DFT results

r2SCAN+rVV10 run on bilayer of α-In2Se3-type Al2Se3 (fourfold side down) with its upper layer shifted 5/12 of the cell's long diagonal from AbBcA AbBcA stacking, sites lettered from the bottom, anions in capitals, AbBcA BcCaB is at 1/3 (remark: not checked against measurements; rough, as the gap is nearly or fully closed) finished: energy relative to the AbBcA BcCaB stacking = 8.11 meV per unit cell, vertical separation between the closest atomic planes of neighboring layers = 3.388 angstrom, electrostatic potential of the top vacuum region relative to the bottom one = -3814.4 mV